Simulation summary

According to DFT (PBEsol), tetragonal CaIrNiP<sub>2</sub> (I-4m2, no. 119) has an average DOS within approximately ±0.2 eV of the Fermi level of 0.612 states/eV per atom, an elastic stiffness coefficient c<sub>11</sub> of 227.5 GPa, an elastic stiffness coefficient c<sub>12</sub> of 65.21 GPa, an elastic stiffness coefficient c<sub>13</sub> of 105.9 GPa, an elastic stiffness coefficient c<sub>33</sub> of 246.6 GPa and an elastic stiffness coefficient c<sub>44</sub> of 78.91 GPa. According to r2SCAN meta-GGA, PdPt (C2/m) has an average DOS within approximately ±0.2 eV of the Fermi level of 1.835 states/eV per atom and an average Fermi velocity of 2.972 10⁵ m/s. According to r2SCAN meta-GGA, Hf3C2 (P-3m1) (on the lattice of Sc3C2) has an average DOS within approximately ±0.2 eV of the Fermi level of 0.661 states/eV per atom. At the DFT-LDA level, CaV2Ga4 (I4/mmm) shows an average DOS within approximately ±0.2 eV of the Fermi level of 0.713 states/eV per atom. At the HSE06 hybrid DFT level, cubic MgLaCuGa (F-43m, no. 216) shows an average DOS within approximately ±0.2 eV of the Fermi level of 0.389 states/eV per atom, an average Fermi velocity of 6.820 10⁵ m/s, a shear modulus (VRH average) of 27.21 GPa, a VRH-averaged elastic modulus E of 70.79 GPa, an elastic stiffness coefficient c<sub>11</sub> of 93.42 GPa and an elastic stiffness coefficient c<sub>12</sub> of 42.04 GPa. At the rev-vdW-DF2 level, ZrWS2Te2 (P3m1) (at 6 GPa) shows an average DOS within approximately ±0.2 eV of the Fermi level of 0.562 states/eV per atom. At the r2SCAN meta-GGA level, orthorhombic In<sub>2</sub>Te (Cmcm, no. 63) (+2% equibiaxial strain in (100), other strain components zero) shows an average DOS within approximately ±0.2 eV of the Fermi level of 0.354 states/eV per atom, a strain energy per atom of 4.925 meV atom⁻¹ and a ⟨σ<sub>∥</sub>⟩ (tension positive) of 1.177 GPa. According to HSE06 hybrid DFT, L12 VPt<sub>3</sub> (-1.5% axial strain in the [001] direction) has an average DOS within approximately ±0.2 eV of the Fermi level of 0.457 states/eV per atom, a spin polarization P close to the Fermi level of 51.52 %, a largest local magnetic moment (spin contribution) of 1.930 Bohr magnetons, a strain energy per atom of 2.582 meV atom⁻¹ and an axial stress under uniaxial loading (tensile positive) of -3.758 GPa. Measurements on unstrained VPt3 (phase not stated) find an ordered moment of 1 μB (for V, 1.7 K, atomically ordered). According to HSEsol, MoCo (Pmma) has an average DOS within approximately ±0.2 eV of the Fermi level of 0.617 states/eV per atom and an average Fermi velocity of 5.493 10⁵ m/s. According to DFT-LDA, rhombohedral CdInBiSe (R3m, no. 160) has an average DOS within approximately ±0.2 eV of the Fermi level of 0.083 states/eV per atom. According to HSE06 hybrid DFT, hexagonal Zr<sub>6</sub>PtSi<sub>2</sub> (P-62m, no. 189) has an average DOS within approximately ±0.2 eV of the Fermi level of 0.721 states/eV per atom. At the MS-PBEl level, C54 TiGe<sub>2</sub> (Fddd, no. 70) (biaxial ε<sub>∥</sub> = +0.5%, (001) plane) shows an average DOS within approximately ±0.2 eV of the Fermi level of 0.349 states/eV per atom, a strain energy per atom of 0.547 meV atom⁻¹ and a ⟨σ<sub>∥</sub>⟩ (tension positive) of 1.298 GPa. According to HSE06 hybrid DFT, orthorhombic RuCuAl<sub>2</sub> (Cmme, no. 67) has an average DOS within approximately ±0.2 eV of the Fermi level of 0.347 states/eV per atom. At the r2SCAN meta-GGA level, rhombohedral AgInSe<sub>2</sub> (R-3m, no. 166) shows an average DOS within approximately ±0.2 eV of the Fermi level of 0.217 states/eV per atom and an average Fermi velocity of 3.479 10⁵ m/s. At the HSE06 hybrid DFT level, orthorhombic Ca<sub>2</sub>Al<sub>2</sub>In (Immm, no. 71) (cell parameters taken from Ca<sub>2</sub>Zn<sub>2</sub>In) shows an average DOS within approximately ±0.2 eV of the Fermi level of 0.535 states/eV per atom. According to HSE06 hybrid DFT, rhombohedral Sr<sub>2</sub>PtZn<sub>3</sub> (R-3m, no. 166) has an average DOS within approximately ±0.2 eV of the Fermi level of 0.509 states/eV per atom. According to DFT-LDA, trigonal IrAl (P3m1, no. 156) has an average DOS within approximately ±0.2 eV of the Fermi level of 0.600 states/eV per atom. At the PBEsol+SOC level, hexagonal Ni<sub>3</sub>Ge (P6<sub>3</sub>/mmc, no. 194) shows an average DOS within approximately ±0.2 eV of the Fermi level of 0.665 states/eV per atom. At the DFT-LDA level, tetragonal YRhCuSi<sub>2</sub> (I-4m2, no. 119) (cell parameters taken from YAuCuSi<sub>2</sub>) shows an average DOS within approximately ±0.2 eV of the Fermi level of 0.616 states/eV per atom. At the r2SCAN meta-GGA level, rhombohedral Nb<sub>2</sub>WC<sub>2</sub> (R3m, no. 160) shows an average DOS within approximately ±0.2 eV of the Fermi level of 0.491 states/eV per atom, an unscreened plasma energy averaged over polarisation directions of 6.005 eV, a free-carrier plasma energy in the ab plane of 5.602 eV, an ω<sub>p</sub> ∥ c of 6.740 eV, a directionally averaged resistivity–mean free path product of 8.467 10⁻¹⁶ Ω m² and a resistivity–mean free path product in the basal plane of 9.318 10⁻¹⁶ Ω m². According to DFT (PBEsol), rhombohedral In<sub>4</sub>NP<sub>2</sub>As (R3m, no. 160) (at 2 GPa) has an average DOS within approximately ±0.2 eV of the Fermi level of 0.083 states/eV per atom. According to DFT-LDA, W2Ti3C5 (P-6m2) has an average DOS within approximately ±0.2 eV of the Fermi level of 0.685 states/eV per atom and a largest local magnetic moment (spin contribution) of 0.000 Bohr magnetons. According to DFT (PBEsol), tetragonal ZrIrRhIn (I-4m2, no. 119) has an average DOS within approximately ±0.2 eV of the Fermi level of 0.270 states/eV per atom, an average Fermi velocity of 7.153 10⁵ m/s, a shear modulus (VRH average) of 87.01 GPa, a VRH-averaged elastic modulus E of 228.2 GPa, an elastic stiffness coefficient c<sub>11</sub> of 279.3 GPa and an elastic stiffness coefficient c<sub>12</sub> of 149.2 GPa. At the optB86b-vdW level, orthorhombic RhNiAg<sub>4</sub> (Pmmm, no. 47) (cell parameters taken from RhPdAg<sub>4</sub>) shows an average DOS within approximately ±0.2 eV of the Fermi level of 0.830 states/eV per atom and a largest local magnetic moment (spin contribution) of 0.496 Bohr magnetons.